Calculated properties

1. Na3LuF6 (space group P2_1/m): r2SCAN, of the electrons alone, at long wavelengths refractive index 1.430, birefringence 0.020
2. Li4CuCl5 (space group Cmmm): r2SCAN+rVV10 energy above competing phases 38 meV/atom
3. K2NbO3(OH) (space group Cc): r²SCAN (remark: without LO-TO splitting) highest zone-center phonon 3571 cm-1
4. LaRh2Sb2 (space group P4/nmm): r²SCAN (remark: the magnetic order is undecided) largest atomic moment 0.40 μB, magnetisation 0.00 T, size of the spin polarisation at Fermi level 0.0 %, lead of parallel spins over the best other order 0.0 meV per magnetic atom
5. LiAgSb (space group F-43m): r²SCAN least plasma energy over polarisations 6.13 eV, share of sunlight that a flat surface absorbs 31 %, plasmonic quality −ε1/ε2 at 250 nm 0.18, reflectance at 250 nm 47 %, transmittance of daylight through a film 10 nm thick 83 %, contrast of the reflectance between polarisations at 250 nm 0 points
6. YTiGe (space group P4/nmm): PBEsol magnetic moment 0.00 μB/atom
7. ordered Ta0.5Nb0.5OCl2 (space group C2): HSE06 calculated least direct gap 1.80 eV
8. Nb3TeI7 (space group P3m1), gap: G0W0, wavelength: 1064, thickness: 500: G0W0@r2SCAN calculated band gap by G0W0 to which the spectrum is moved 1.08 eV
9. NaZnAs (space group P4/nmm): r²SCAN magnetic moment 0.00 μB/atom
10. KNaSb2S4 (space group C2): r²SCAN density 3.30 g/cm³, energy above competing phases 19 meV/atom, cohesive energy 3.17 eV/atom
11. MoO3·H2O (space group C2): r2SCAN+rVV10, at 0 K, by one route spontaneous polarisation 36.0 μC/cm²
12. Cs2S2O5 (space group P2_1/m): r2SCAN+rVV10 magnetic moment 0.00 μB/atom
13. Ag2ZrBr6 (space group R-3): r2SCAN+D4 density 5.00 g/cm³, energy above competing phases 7 meV/atom
14. PbCeV2O8 (space group I-4m2): r²SCAN density 5.48 g/cm³, energy above competing phases -4 meV/atom, cohesive energy 5.91 eV/atom
15. Sc3MgZr4Pt8 (space group Pm-3m), wavelength: 633, thickness: 10: PBEsol least plasma energy over polarisations 5.59 eV, ratio of the second-greatest to the greatest of the three principal plasma energies 1, reflectance at 633 nm 58 %, plasmonic quality −ε1/ε2 at 633 nm 0.62, lightness L* 75, redness a* 3
16. chair graphane (CH): r²SCAN formation energy -0.11 eV/atom
17. Pb2PoSe (space group R-3m): r2SCAN, of the electrons alone, at long wavelengths birefringence 0.192, refractive index 5.000
18. LaAl2Si2 (space group P-3m1): r2SCAN+rVV10 volume 21.6 Å³/atom
19. In4Sn (space group I4/m): r2SCAN+rVV10, for the best-conducting or the mean polarisation energy of the lowest plasmon for the best-conducting or the mean polarisation 11.65 eV
20. LaB6 (space group Pm-3m): isotropic Eliashberg theory in PBEsol superconducting temperature by isotropic Eliashberg theory 0.0 K [experimental value: superconducting temperature = 0.122 K (inductive)]
21. KBeAs (space group Cmcm): HSE06 calculated least direct gap 1.88 eV, density 2.55 g/cm³, energy above competing phases 24 meV/atom
22. Th2BeAl2Ge (space group Imm2): r²SCAN magnetic moment 0.00 μB/atom
23. La3TlO (space group Pm-3m): PBEsol with the coupling to phonons Sommerfeld coefficient γ 9.48 mJ/(mol K²)
24. Bi2WO6 (space group I-42m): HSE06 calculated least direct gap 4.10 eV